Computed values

1. non-crystalline SiOₓ of composition x = 1.75 (Si<sub>40</sub>O<sub>70</sub> cell), reaction Si-O + HBr → Si-Br + H-O of one molecule with one Si-O bond, final state, r(Si–O) = 1.64 Å before reaction, one bond chosen for a low product energy, attacked SiO_4, leaving OSi_2, angle to the bond 128°: r2SCAN+rVV10 (remark: the glass is a bond-switching model) leaving-group distance d(Si–O_lg) at the attacked Si 3.12 Å, internuclear distance r between the attacked silicon and the bromine of the attacking molecule 2.18 Å, separation of the migrating hydrogen from the molecule-derived bromine 5.67 Å, d(O_leaving–H_transferred) 0.97 Å
2. Al(CH3CH(CH2)CH3)Br adsorbed on Al-terminated D023-ZrAl3(110): RPBE//rev-vdW-DF2 (remark: the same calculation in rev-vdW-DF2 missed its lab check) energy of formation from Al(s), HBr(g), CH<sub>4</sub>(g) and H<sub>2</sub>(g) 1.44 eV
3. fluorinated wurtzite ZnO(10-10), with 11.9 F per nm², surface O atom (bonded to O and 2 Zn; 2.2 Å below the adsorbate-free surface's top heavy atom; one of 2 alike) beside reacted F2 (split into 2 × F (on Zn)), coverage 0.75 per nm²: r2SCAN+rVV10 (remark: the surface is metastable, as it has a lower form; other products may be lower) interatomic distance between bonded O atoms 1.48 Å, shortest O–Zn bond 1.92 Å, largest bonded O–Zn distance 1.96 Å
4. bare GaN(10-10), band of the antisymmetric C-H stretch of CH3 bonded to N (the highest in wavenumber of 3 such; 2 modes per cell) at the reacting site after the step Hf(NMe2)4 → Hf(NMe2)3* + NMe2*, 1.0 nm² cell: r2SCAN+rVV10 (remark: the product may have lower forms) harmonic vibrational frequency of the band's lowest mode 3130 cm-1, max. harmonic freq. in the band 3148 cm-1
5. shorted capacitor of tetragonal (P42/nmc) Hf0.5Zr0.5O2 (100) between RuAl(110) electrodes, 8 cation planes thick, ordered alloy, clamped to the polar phase's lattice, pseudocubic indices, fourfold axis in the plane along the polar phase's long axis, CsCl-type RuAl strained to fit the film, abrupt single-domain model: RPBE on r2SCAN+rVV10 geometries (remark: the same calculation in HSE06 missed its lab check) (φ<sub>n</sub>,top + φ<sub>n</sub>,bottom)/2 1.12 eV, hole barrier height averaged over both interfaces 3.25 eV
6. quartz (SiO<sub>2</sub>) (space group P3<sub>2</sub>21, trigonal), H in an interstitial position complexed with substitutional P on the Si site, spin-polarized, total moment 1 μB at charge state +1 and 0 μB at charge state 0, not the lowest-energy structure but a metastable one at charge state +1: DFT (r2SCAN) (remark: one charge is never the lowest (negative U); such values missed their lab check) relaxation energy in charge state 0, from the equilibrium geometry of charge state +1 3.81 eV
7. amorphous InGaZnO4 (cooled at 270 K/ps), O atom (bonded to 2 In, 1 Ga and 1 Zn; 3.98 Å from the defect) at an O vacancy holding one H (charge -1; as H on metal; the missing O was bonded to 1 In, 1 Ga and 2 Zn; nearest metals Ga at 1.7 Å, Zn at 1.9 Å, In at 2.1 Å, Zn at 2.2 Å and Zn at 3.4 Å): LAK on r2SCAN geometries (remark: such values missed their lab check; a learned potential made the glass; metals trap two of the electrons, and in HSE06 such forms are almost never as stable as charge +1; the sign means little, as η is near 1) ¹⁷O C_Q 2.69 MHz
8. HfZrO4 (space group Pc), Sr on Hf's site next to a vacancy of O, polar orthorhombic phase, Hf and Zr in alternate (001) planes, charge -1, spin 1/2, on the O site with 2 Hf and 1 Zr at a mean 2.11 Å, about C1 symmetry, nucleus: Zr with 6 O at 2.03 to 2.24 Å, with the most spin: PBEsol on HSE06 geometries ⁹¹Zr nuclear quadrupole coupling constant (NQCC) -51.9 MHz, spin density integrated over the atom's Voronoi cell 0.298 electrons
9. N/Ag(111) with 6.9 N atoms nm⁻² adsorbed on the originally clean surface, A = 0.86 nm² per surface cell: r2SCAN+rVV10 (remark: a rebuilt layer, which a real surface needn't reach) total number of ruptured back bonds in the cell 12
10. an O vacancy with added 2 H near the interface of amorphous HfO2 on monolayer WS2, 1.1 Å into the amorphous HfO2 from interface 1: r2SCAN+rVV10 (remark: one site in one model; the passivant doesn't stay bonded at the defect; the defect moves or rebonds away from this site; this method missed its lab check) length of the O-H bond, charge +4 0.974 Å, O-H stretch harmonic vibrational frequency in the +4 charge state 3621 cm-1, anharmonic O-H stretch wavenumber, charge state +4 3435 cm-1, harmonic O–²H stretching frequency, charge state +4 2636 cm-1, O-D stretch frequency including anharmonicity, defect charge +4 2537 cm-1
11. hexagonal Ru (space group P6<sub>3</sub>/mmc, hexagonal), interstitial C paired with interstitial N, supercell of 96 sites, d(C–N) = 4.29 Å, no host neighbors in common, CN(C–Ru) = 6, CN(N–Ru) = 6: DFT (r2SCAN) relaxation volume difference ΔΩ<sub>rel</sub> (pair minus sum of isolated defects) 0.2 Å^3, maximum host-atom displacement 0.13 Å, Bader charge on C -0.84 e, shortest C-Ru interatomic distance 2.00 Å, Bader charge on N -1.09 e, shortest N-Ru interatomic distance 2.01 Å
12. CN* → C* + N* on the Al-terminated (10-11) surface of Ni<sub>2</sub>Al<sub>3</sub>: rev-vdW-DF2 breaking C-N bond distance at the TS 2.01 Å, magnitude of the imaginary vibrational wavenumber at the saddle point, slab kept rigid 392 cm-1, Bader charge on the adsorbate in the transition state (net) -3.67 e, zero-point energy contribution to the forward activation barrier -0.06 eV
13. CH<sub>3</sub> on Al-terminated Al<sub>3</sub>Ta(110) with 17.2 preadsorbed Al atoms per nm², lateral cell area: 1.4 nm²: rev-vdW-DF2 (remark: this method missed its lab check on clean surfaces; the surface itself rearranges) adsorption energy ΔE<sub>ads</sub> (exothermic negative) -1.89 eV, E<sub>ads</sub> − E<sub>ads</sub>(clean surface), positive if weaker 0.23 eV
14. aminated monoclinic HfO2(001), with 3.8 bridging NH2 and 3.8 bridging OH per nm², one impact of a neutral 25 eV Ar atom, incident along the normal, aimed at a point 0.1 Å from the highest Hf atom, on a line that passes 1.90 Å from H 1.2 Å above the top and 1.82 Å from N 0.4 Å above the top, slab at 0 K: r2SCAN molecular dynamics (remark: one trajectory, not a mean) kinetic energy of the atoms remaining in or on the target in the last MD frame (145 fs) 4.96 eV, increase in potential energy at the end of the 145 fs run 7.45 eV, heat carried away to the surrounding material via damping during the entire 145 fs simulation 0.23 eV
15. O-site N near the a-Al<sub>2</sub>O<sub>3</sub>/a-InGaZn<sub>4</sub>O<sub>7</sub> interface, a-Al<sub>2</sub>O<sub>3</sub> side, 2.3 Å from interface 1, site with 4 Al nearest neighbors: TASK (remark: one site in one model; one charge is only metastable; the glass itself may hold the carrier; includes a wider rearrangement of the stack; not converged with the cell's size; the same calculation in HSE06 missed its lab check) (+5/+4) charge transition level above the a-InGaZn<sub>4</sub>O<sub>7</sub> VBM -0.43 eV
16. cubic W (space group Im-3m, cubic), adsorbed F* on the (110) facet, unreconstructed vicinal (5 4 -1) face with terraces 11.6 Å across, ledges along [1-11] decorated with one F per 8.2 Å, each binding to 2 W of the edge row: RPBE on rescaled PBEsol geometries (remark: not checked against measurements) energy relative to the most stable terrace site -0.78 eV
17. H interstitial near the o-Hf<sub>0.5</sub>Zr<sub>0.5</sub>O<sub>2</sub>(100)/a-Al<sub>2</sub>O<sub>3</sub> interface, d = 5.4 Å from interface 2 into a-Al<sub>2</sub>O<sub>3</sub>, bonding: 1 O (q = +1), 2 Al (q = -1): HISS (remark: one site in one model; a metastable level in HSE06; the same calculation in HSE06 missed its lab check) (+1/0) charge transition level above the VBM of orthorhombic Hf<sub>0.5</sub>Zr<sub>0.5</sub>O<sub>2</sub> 6.26 eV
18. a bilayer of GaSe-type Ga2SSe (S-Ga-Ga-Se from the bottom) on SnS2 sliding from AbC AccA to AbC BaaB stacking, sites lettered from the bottom, anions in capitals, strained to a common lattice: rev-vdW-DF2 (remark: not checked against measurements) unit cell length a 3.685 Å, change in the electrostatic potential rise from the vacuum below to the vacuum above -54.9 mV, switchable out-of-plane polarization P_2D (half the absolute change in dipole per area) 0.243 pC/m
19. beta-Ga2O3 (space group C2/m), Hf on Ga's site next to a vacancy of Ga, on the Ga site with 4 O neighbours at a mean 1.84 Å and the Ga site with 4 O neighbours at a mean 1.84 Å, net spin 2 μB at charge +2 and 1 μB at charge +1: r2SCAN + one-dimensional multiphonon theory with HSE06 coupling (remark: the spin is unsure; one charge is never the lowest (negative U); the pair isn't bound at some charges; one vibration describes it poorly; the host also self-traps holes; other routes probably dominate; the repulsion is overstated; such values missed their lab check badly, and real capture can be far faster) direct NMP hole capture cross section, 300 K, charge state +1 1.7e-23 cm²
20. MoBr<sub>4</sub>(ads) → MoBr<sub>3</sub>(ads) + Br(ads) on tetragonal MoSi<sub>2</sub>(112) (Si termination, Br precoverage 6.5 nm⁻²), lateral cell area: 1.24 nm²: harmonic transition-state theory on RPBE//rev-vdW-DF2 (remark: the layer has a lower arrangement that the search missed; the saddle has no imaginary mode on a rigid slab; the surface itself rearranges; the layer rearranges into a higher form than its reference, and a lower one may exist; getting through the layer probably has a higher barrier; may be too fast, as any rise to the separated fragments isn't counted) log₁₀ of the reaction probability per gas-surface collision at 300 °C, without blocking by the layer -45.4
21. clean Ir(111), C atom (in C7H9; bonded to 2 H and 2 C) of the adsorbed product of the step Ru(EtCp)2 → Ru(EtCp)* + EtCp*, 0.98 nm⁻² coverage: RPBE ΔSCF on r2SCAN+rVV10 geometries (remark: its lab check passed, but had no case like this; the product may have lower forms) E<sub>B</sub>(C 1s) (E<sub>F</sub> = 0, calibrated to one experimental line) 284.66 eV
22. cyclo[CCHCH<sub>2</sub>CHCHCHCHCH]* on Rh(100): rev-vdW-DF2 sum of net atomic Bader charges over the adsorbate -0.39 e, Δφ on adsorption at 1.16 nm² per adsorbate -0.91 eV, highest-frequency harmonic mode of the adsorbate 3030 cm-1
23. [Ce(C<sub>7</sub>H<sub>3</sub>NO<sub>4</sub>)(H<sub>2</sub>O)<sub>6</sub>]+ in water, capped square antiprismatic, doublet, ligand bound by 2 carboxyl O and 1 ring N; ligand, in any protonation state: dipicolinate: ωB97M-V/SMD//B3LYP-D4 with no outer waters min. WBI, Ce–O(ligand carboxyl) 0.40, Ce–O(ligand carboxyl) Wiberg bond order (max.) 0.42, Ce-N(ring) bond order (Wiberg) 0.33, lowest Ce–O(H2O) WBI 0.26, highest WBI among the Ce–H2O bonds 0.28
24. zinc-blende CdS (space group F-43m, cubic), substitutional Pd on the Cd site, Δμ<sub>i</sub> = 0 for all elements, relative to the elemental phases: rev-vdW-DF2 with HSE06 band edges (remark: not checked against measurements) defect formation energy E^f for a mid-gap Fermi level 2.40 eV, favoured charge state with the Fermi energy at the middle of the band gap 0.00 e